Calculated properties

* In5AgSe4S4 in No. 111: r²SCAN+rVV10 nearest-neighbour In–S distance 2.48 Å, nearest-neighbour In–Se distance 2.55 Å, nearest-neighbour Ag–Se distance 2.63 Å
* In2NbTi in No. 123: r2SCAN meta-GGA shortest In–In distance 2.95 Å, nearest-neighbour Ti–Nb distance 2.95 Å
* Ni2La2SbAs in No. 187: r2SCAN meta-GGA nearest-neighbour Ni–As distance 2.47 Å, nearest-neighbour Ni–Sb distance 2.47 Å, nearest-neighbour La–Ni distance 3.18 Å
* Sn3AlAg4Sr2 in No. 115: r2SCAN meta-GGA nearest-neighbour Ag–Sn distance 2.73 Å, nearest-neighbour Ag–Al distance 2.75 Å, nearest-neighbour Sr–Sn distance 3.48 Å
* La2Si in P-62m: r2SCAN meta-GGA nearest-neighbour La–Si distance 3.10 Å
* Pu2CeBa3O9 in No. 164: r2SCAN meta-GGA nearest-neighbour Pu–O distance 2.19 Å, nearest-neighbour Ce–O distance 2.23 Å, nearest-neighbour Ba–O distance 3.10 Å
* PaCe3Li4Se8 in No. 166: r2SCAN meta-GGA nearest-neighbour Li–Se distance 2.87 Å, nearest-neighbour Pa–Se distance 2.91 Å, nearest-neighbour Ce–Se distance 2.97 Å
* TlCaBrCl2 in Cmcm: r²SCAN+rVV10 nearest-neighbour Ca–Cl distance 2.73 Å, nearest-neighbour Ca–Br distance 2.85 Å, nearest-neighbour Tl–Br distance 3.24 Å
* SnPt3Sr3 in No. 63: r2SCAN meta-GGA shortest Pt–Pt distance 2.68 Å, nearest-neighbour Pt–Sn distance 2.73 Å, nearest-neighbour Sr–Pt distance 3.11 Å
* Sc4GeC2As in No. 187: r2SCAN meta-GGA nearest-neighbour Sc–C distance 2.29 Å, nearest-neighbour Sc–As distance 2.83 Å, nearest-neighbour Sc–Ge distance 2.97 Å
* Cu7Ni5La in No. 44: r2SCAN meta-GGA shortest Ni–Ni distance 2.37 Å, nearest-neighbour Ni–Cu distance 2.40 Å, shortest Cu–Cu distance 2.41 Å, nearest-neighbour La–Cu distance 2.94 Å
* Sn5Ru2Sc4 in No. 10: r2SCAN meta-GGA nearest-neighbour Sc–Ru distance 2.66 Å, nearest-neighbour Ru–Sn distance 2.73 Å, shortest Sn–Sn distance 3.08 Å
* CaGaTeO6 in P-31c: r2SCAN meta-GGA nearest-neighbour Te–O distance 1.92 Å, nearest-neighbour Ga–O distance 1.98 Å, nearest-neighbour Ca–O distance 2.37 Å
* NaMoO5P in No. 15: r²SCAN+U nearest-neighbour P–O distance 1.54 Å, nearest-neighbour Mo–O distance 1.90 Å, nearest-neighbour Na–O distance 2.29 Å
* RuCu2Sr3O9 in No. 164: r2SCAN meta-GGA nearest-neighbour Cu–O distance 1.91 Å, nearest-neighbour Ru–O distance 1.91 Å, nearest-neighbour Sr–O distance 2.68 Å
* Mo2Pd4Pt3 in P-1: r2SCAN meta-GGA shortest Mo–Mo distance 2.65 Å, shortest Pd–Pd distance 2.71 Å, shortest Pt–Pt distance 2.71 Å
* PrPtSn in P-62m: r2SCAN meta-GGA nearest-neighbour Pt–Sn distance 2.83 Å, nearest-neighbour Pr–Pt distance 3.11 Å
* Al9Fe2 in No. 14: r2SCAN meta-GGA nearest-neighbour Fe–Al distance 2.36 Å
* ThAg2K2Te4 in No. 12: r²SCAN+rVV10 nearest-neighbour Ag–Te distance 2.83 Å, nearest-neighbour Th–Te distance 3.13 Å, nearest-neighbour K–Te distance 3.49 Å
* K4AuOCl in Cmcm: r²SCAN+rVV10 nearest-neighbour K–O distance 2.53 Å, nearest-neighbour K–Cl distance 3.19 Å, nearest-neighbour K–Au distance 3.23 Å
* tetragonal TaNaO3 in No. 127: r2SCAN meta-GGA nearest-neighbour Ta–O distance 1.98 Å, nearest-neighbour Na–O distance 2.50 Å
* C18H18N4O10S2 in No. 2: r²SCAN+rVV10 nearest-neighbour H–N distance 1.02 Å, nearest-neighbour C–H distance 1.08 Å, nearest-neighbour O–N distance 1.23 Å, shortest C–C distance 1.38 Å, nearest-neighbour O–S distance 1.46 Å
* RaNb5O8 in P4/m: r2SCAN meta-GGA nearest-neighbour Nb–O distance 2.07 Å, nearest-neighbour Ra–O distance 2.93 Å
* UBaKO4 in No. 107: r²SCAN+U nearest-neighbour U–O distance 2.05 Å, nearest-neighbour Ba–O distance 2.57 Å, nearest-neighbour K–O distance 2.65 Å
* CsCl-type TlTb: r2SCAN meta-GGA nearest-neighbour Tb–Tl distance 3.27 Å
* Cu2Te2O5Cl2 in No. 81: r²SCAN+U nearest-neighbour Te–O distance 1.88 Å, nearest-neighbour Cu–O distance 1.94 Å, nearest-neighbour Cu–Cl distance 2.23 Å
* Nb2Ru5ZnB2 in P4/mbm: r2SCAN meta-GGA nearest-neighbour Ru–B distance 2.16 Å, nearest-neighbour Ru–Zn distance 2.57 Å, nearest-neighbour Nb–B distance 2.58 Å
* Bi2MnTi4 in No. 140: r2SCAN meta-GGA shortest Mn–Mn distance 2.52 Å, nearest-neighbour Ti–Mn distance 2.58 Å, nearest-neighbour Ti–Bi distance 2.91 Å
* Al4Zn3MgBa2 in No. 115: r2SCAN meta-GGA nearest-neighbour Zn–Al distance 2.68 Å, nearest-neighbour Mg–Al distance 2.76 Å, nearest-neighbour Ba–Zn distance 3.48 Å
* (O2)RuF5 in Immm: r²SCAN+rVV10 shortest O–O distance 1.19 Å, nearest-neighbour Ru–F distance 1.84 Å
* Ir3Cu in C2/m: r2SCAN meta-GGA nearest-neighbour Ir–Cu distance 2.64 Å, shortest Ir–Ir distance 2.66 Å
* Ru6Hf2C in No. 225: r2SCAN meta-GGA nearest-neighbour Ru–C distance 2.05 Å, nearest-neighbour Hf–Ru distance 2.82 Å